First-principles data

| compound | system | theory | H-N distance (bond that the reaction forms) [Å] | H-N Mayer bond order (bond that the reaction forms) |
|---|---|---|---|---|
| product complex formed when Nb(N(CH3)2)5 is protonolyzed by HCOOH in the gas phase to Nb(N(CH3)2)4(HCOO) and HN(CH3)2 | multiplicity: singlet | ωB97X-D3(BJ) | 1.03 | 0.90 |
| product complex formed when Ta(N(CH3)2)5 is protonolyzed by CH3OH in the gas phase to Ta(N(CH3)2)4(CH3O) and HN(CH3)2 | multiplicity: singlet | ωB97X-D3(BJ) | 1.02 | 0.93 |